Calculated properties

## cadmium(II) selenide (R3m), neutral cadmium vacancy (V_{Cd}) (site 3 of 3), 24-atom cell
r2SCAN results
average displacement of first-nearest-neighbor atoms away from the defect site: -0.083 Å
largest displacement magnitude among host-lattice atoms: 0.146 Å

## WRu3SiGe (I4/mmm)
PET-OMat-S (machine-learned potential) results
Voigt–Reuss–Hill shear modulus: 106.3 GPa
Young's modulus (Voigt–Reuss–Hill average): 279.4 GPa
highest zone-center phonon frequency of the computed cell: 331.6 cm^-1
formation energy referenced to the P4/mmm phases of WRu3Si2 and WRu3Ge2: 16.74 meV/atom
isotropic Poisson ratio (VRH): 0.315
aggregate compressional wave velocity V_P: 5.778 km s⁻¹

## Br6 Ca2 Pb1 (P-31m), (10-10) facet, 18.9 Å film
PET-OMat-S+D3(BJ) (machine-learned potential) results
surface formation energy: 0.4 J/m²

## Hg1 I1 N1 O3 (Pnma)
rVV10 results
calculated smallest direct gap: 1.966 eV

## δ′-NbN (P63/mmc), La substituting for Nb, 1 in 18
r2SCAN results
energy of substitution: 2.3 eV

## Cd1 Se3 Zn2 (Cc), (010) facet, 12.3 Å film
HSE06 results
average nearest-neighbor distance: 2.464 Å
distance between the top and bottom atomic planes of the slab: 10.65 Å
shortest nearest-neighbor distance: 2.390 Å

## C7 Hf2 Nb2 Ta3 (I4mm), substitutional boron impurity at the carbon site (B_{C}) (site 6 of 7), 7.14% B
r2SCAN-L results
density of states within about 0.4 eV of the Fermi energy: 0.298 states/eV per atom

## Ca2 In1 Ir2 Sn3 (Cm), neutral native tin interstitial (Sn_{i}), 32-atom cell
HSE06 results
density of states within about 0.4 eV of the Fermi energy: 0.283 states/eV per atom